Simulation summary

Calculations on the point defect As(Si) in 4H-SiC (4H structure, k site of the Si sublattice, defect charge +1, phonon-carrier scattering excluded, isotropic average) with PBEsol (partly with r2SCAN force constants) + T-matrix and Boltzmann transport (remark: the same calculation in r2SCAN missed its lab check on dopants that give free carriers; the defect's scattering is probably a little low) yield a 300 K lattice thermal conductivity at a defect density of 1E17 cm-3 of 425 W/(m·K), a lattice component of the thermal conductivity at 300 K with 1 × 10¹⁸ defects per cm³ of 417 W/(m·K), a lattice heat conductivity for 1 × 10¹⁹ defects per cubic centimeter at 300 K of 364 W/(m·K), a lattice thermal conductivity at 300 K for a defect concentration of 1 × 10²⁰ cm⁻³ of 220 W/(m·K) and a lattice thermal conductivity at 300 K for a defect concentration of 1 × 10²¹ cm⁻³ of 93.3 W/(m·K).